Calculated properties

| formula | space group | system | functional | remark | net magnetic moment μ [Bohr magnetons per atom] | lab value |
|---|---|---|---|---|---|---|
| W3Co | Pm-3n | - | HSE06 | - | 0.7 | - |
| MgMnSi | P4/nmm | - | r²SCAN | - | 0.8 | - |
| MnNi2Ga | P4/mmm | - | r2SCAN+rVV10 | - | 1.2 | MnNi2Ga (Fm-3m): saturation moment per atom 1.05 μB |
| NbRhSb | F-43m | - | r²SCAN | doubtful | 0.3 | - |
| Ni2PdO4 | Cmmm | - | r2SCAN+rVV10 | - | 0.0 | - |
| Ca2Au2CoNiP4 | C222 | - | rVV10 | - | 0.1 | - |
| NbMnTe4 | P2/m | on the lattice of IrMnTe4 | vdW-DF-cx | - | 0.7 | - |
| Li3RhO4 | Cmmm | +2% biaxial strain in the (010) plane | revPBE0 | - | 0.0 | - |
| MnCoRuSn | Pmmm | - | PBEsol+SOC | - | 1.0 | - |
| antiperovskite tetramanganese nitride | - | - | HSE06 | - | 3.1 | saturation moment per atom 0.228 μB (ε, 77 K, magnetic measurement) |
| spinel MgV2O4 | Fd-3m | +3% biaxial strain in the (001) plane | optB88-vdW | not the ground state | 0.6 | - |
| CoPdNi4 | P3m1 | +1.2% uniaxial strain along [11-20] | GGA-PBEsol | - | 0.8 | - |
| Zr2Ti2PbGa | I4mm | - | HSE06 | - | 0.4 | - |
| CoCu4Sn | F-43m | - | GGA-PBEsol | not the ground state; doubtful | 0.2 | - |
| wolframite nickel(II) tungstate | - | +2% biaxial strain in the (001) plane | PBEsol0 | not the ground state | 0.3 | - |
| full-Heusler Co2FeAl | - | -1% biaxial strain in the (001) plane | r²SCAN | - | 1.3 | unstrained Co2FeAl (Fm-3m): saturation moment per atom 1.38 μB |